DFT results

Compound, Space group, System, Functional, Remark, Result
B20 ruthenium monosilicide, -, +0.75% biaxial strain parallel to (111), r²SCAN, -, elastic strain energy 2.109 meV/atom; mean in-plane stress (negative in compression) 3.430 GPa
Pt3Cu4, R3m, -1.5% biaxial strain in the (10-10) plane, EAM (force field), -, elastic strain energy 3.994 meV/atom; mean in-plane stress (negative in compression) -3.343 GPa
tetragonal cadmium diarsenide (CdAs2), "I4122, no. 98", +1.6% biaxial strain parallel to (100), PET-OMAD-S (machine-learned potential), -, elastic strain energy 1.919 meV/atom; mean in-plane stress (negative in compression) 0.783 GPa
Y6ScInN8, P2/m, -1% biaxial strain in the (100) plane, r²SCAN, -, elastic strain energy 3.428 meV/atom; mean in-plane stress (negative in compression) -3.786 GPa
monoclinic Fe3Ni7, "C2/m, no. 12", +3% biaxial strain parallel to (001), PET-OMat-S (machine-learned potential), -, elastic strain energy 18.03 meV/atom; mean in-plane stress (negative in compression) 8.311 GPa
Hf2Ti2In, Pmmm, -1% biaxial strain in the (001) plane, r²SCAN, doubtful, elastic strain energy 2.487 meV/atom
monoclinic LiH3O2, "C2/m, no. 12", -1.5% biaxial strain parallel to (001), r2SCAN+D3(BJ), -, elastic strain energy 1.082 meV/atom; mean in-plane stress (negative in compression) -0.972 GPa
rhombohedral antimony tritelluride (Sb2Te3), "R-3c, no. 167", -1% axial strain in the [1-100] direction, r²SCAN, -, "elastic strain energy -15.79 meV/atom; σ (uniaxial, tension positive) 0.343 GPa"
monoclinic Hf3ZrPd4Ge4, "Pm, no. 6", +0.5% biaxial strain parallel to (001), r²SCAN, -, elastic strain energy 0.744 meV/atom; mean in-plane stress (negative in compression) 1.404 GPa
orthorhombic LaZn2GaAl, "Imm2, no. 44", "+1% (001) biaxial strain, out-of-plane dimension fixed", MACE-MPA-0 (machine-learned potential), -, elastic strain energy 1.867 meV/atom; mean in-plane stress (negative in compression) 1.460 GPa
IrGe4, P3121, "-4.5% biaxial strain in the (0001) plane, other dimensions held", PET-OMat-S (machine-learned potential), -, elastic strain energy 65.18 meV/atom; mean in-plane stress (negative in compression) -14.27 GPa
trigonal AuAgCl6, "P312, no. 149", "+2.25% (0001) biaxial strain, out-of-plane dimension fixed", r²SCAN, -, elastic strain energy 3.882 meV/atom; mean in-plane stress (negative in compression) 1.346 GPa